rhombohedral ThBaAt6 [R-3], temperature: 200
functional: r2SCAN meta-GGA
lattice thermal conductivity along c at 200 K by the Boltzmann equation in r2SCAN: 0.23 W/(m K)